Simulation summary

With r2SCAN+rVV10 with HSE06 band edges, we obtain for the TiN (100)/CaSe (100) interface (remark: this method failed a lab check: a barrier's change between two metals on one substrate) an electron barrier of 0.216 eV and a hole barrier of 2.63 eV. With r2SCAN+rVV10 with HSE06 band edges, we obtain for the WO₃ (010)/Pd (111) interface an electron barrier of 0.130 eV. When Au on GaAs is measured, the Schottky barrier for electrons is 0.92 eV (film, 1e+16 carriers per cm³, MOCVD-grown GaAs, metal deposited in UHV, I-V) and the Schottky barrier for holes is 0.42 eV (thick diode, I-V). With r2SCAN+rVV10 with HSE06 band edges, we obtain for the Au (110)/GaAs (110) interface (remark: this method failed a lab check: a barrier's change between two metals on one substrate) an electron barrier of 0.798 eV and a hole barrier of 0.508 eV. With r2SCAN+rVV10 with HSE06 band edges, we obtain for the Pt (111)/TiPtGe (110) interface, lattice match 2 (remark: this method failed a lab check: a barrier's change between two metals on one substrate) an electron barrier of 0.996 eV and a hole barrier of 0.508 eV. Experiment gives Ag on GaAs a Schottky barrier for electrons of 0.88 eV (298 K, vacuum-cleaved surface, photoresponse) and a Schottky barrier for holes of 0.63 eV (300 K, typical value, clean interface, zero field). Calculations on the Ag (100)/GaAs (100) interface, lattice match 2 with r2SCAN+rVV10 with HSE06 band edges (remark: this method failed a lab check: a barrier's change between two metals on one substrate) yield an electron barrier of 1.04 eV and a hole barrier of 0.263 eV. With r2SCAN+rVV10 with HSE06 band edges, we obtain for P6/mmm TiB2(0001) on Pnma Sb2S3(100) (remark: this method failed a lab check: a barrier's change between two metals on one substrate) an electron barrier of 1.41 eV and a hole barrier of 0.375 eV. Calculations on the ZrRu (100)/Cu₃PSe₄ (110) interface with r2SCAN+rVV10 with HSE06 band edges (remark: this method failed a lab check: a barrier's change between two metals on one substrate) yield an electron barrier of 0.305 eV and a hole barrier of 0.767 eV. Calculations on P4/mmm TiAlN2(001) [rock salt (100)] on Fm-3m Mg2Si(111) with r2SCAN+rVV10 with HSE06 band edges (remark: this method failed a lab check: a barrier's change between two metals on one substrate) yield an electron barrier of -0.124 eV and a hole barrier of 0.662 eV. Calculations on the TbMg (111)/La₂Pd₂O₅ (110) interface with r2SCAN+rVV10 with HSE06 band edges (remark: this method failed a lab check: a barrier's change between two metals on one substrate; 4f levels left out) yield an electron barrier of 0.656 eV and a hole barrier of 2.20 eV. With r2SCAN+rVV10 with HSE06 band edges, we obtain for the Ni₂Ge (101)/MnF₂ (110) interface (remark: this method failed a lab check: a barrier's change between two metals on one substrate) an electron barrier of 2.27 eV and a hole barrier of 2.55 eV. Calculations on the NdCd (100)/Rh₂O₃ (100) interface with r2SCAN+rVV10 with HSE06 band edges (remark: this method failed a lab check: a barrier's change between two metals on one substrate; 4f levels left out) yield an electron barrier of 0.791 eV and a hole barrier of 1.77 eV. With r2SCAN+rVV10 with HSE06 band edges, we obtain for monolayer GeSe on Hf(0001) (remark: the sheet didn't stay whole; this method failed a lab check: a barrier's change between two contacts, against spectra) an electron barrier of 1.24 eV and a hole barrier of 0.626 eV. With r2SCAN+rVV10 with HSE06 band edges, we obtain for the Au (111)/hexagonal CuI (0001)A interface (remark: this method failed a lab check: a barrier's change between two metals on one substrate) an electron barrier of 1.96 eV and a hole barrier of 0.637 eV. Calculations on Im-3m Mo(100) on Fm-3m BaO(100), fit 2 with r2SCAN+rVV10 with HSE06 band edges (remark: this method failed a lab check: a barrier's change between two metals on one substrate) yield an electron barrier of 0.175 eV and a hole barrier of 3.05 eV. With r2SCAN+rVV10 with HSE06 band edges, we obtain for the CuAl₂ (101)/Cu₂CdSnTe₄ (103) interface (remark: this method failed a lab check: a barrier's change between two metals on one substrate) an electron barrier of 0.218 eV and a hole barrier of 0.294 eV. Calculations on Fm-3m Cu(110) on Fm-3m K2Se(110), fit 3 with r2SCAN+rVV10 with HSE06 band edges (remark: this method failed a lab check: a barrier's change between two metals on one substrate) yield an electron barrier of 0.442 eV and a hole barrier of 2.52 eV. With r2SCAN+rVV10 with HSE06 band edges, we obtain for I4/mmm MoSi2(110) on Cm InGa3N4(010) [wurtzite (11-20)] (remark: this method failed a lab check: a barrier's change between two metals on one substrate) an electron barrier of 0.178 eV and a hole barrier of 2.01 eV. With r2SCAN+rVV10 with HSE06 band edges, we obtain for P-3m1 TiSe2(0001) on Fm-3m Cs2TeCl6(111) (remark: this method failed a lab check: a barrier's change between two metals on one substrate) an electron barrier of 2.04 eV and a hole barrier of 1.14 eV. Calculations on the Pt (100)/CoAsS (010) interface with r2SCAN+rVV10 with HSE06 band edges (remark: this method failed a lab check: a barrier's change between two metals on one substrate) yield an electron barrier of 0.993 eV and a hole barrier of 0.792 eV. With r2SCAN+rVV10 with HSE06 band edges, we obtain for the K-terminated KMgF₃ (001)/Ag (111) interface an electron barrier of 5.33 eV. Calculations on Im-3m Fe(110) on C2/c BeP2(11-1) with r2SCAN+rVV10 with HSE06 band edges (remark: this method failed a lab check: a barrier's change between two metals on one substrate) yield an electron barrier of 0.953 eV and a hole barrier of 0.595 eV. With r2SCAN+rVV10 with HSE06 band edges, we obtain for the body-centered cubic W (110)/MgO (100) interface, lattice match 2 (remark: this method failed a lab check: a barrier's change between two metals on one substrate) an electron barrier of 3.21 eV and a hole barrier of 3.49 eV. As measured, Cu on ZnO has a Schottky barrier for electrons of 0.45 eV (300 K, n-type, highest reported value). Calculations on the ZnO (10−10)/Cu (001) interface with r2SCAN+rVV10 with HSE06 band edges yield an electron barrier of 0.257 eV. Calculations on P63/mmc Ti(0001) on C2/m MnPS3(001) with r2SCAN+rVV10 with HSE06 band edges (remark: this method failed a lab check: a barrier's change between two metals on one substrate) yield an electron barrier of 1.34 eV and a hole barrier of 1.65 eV.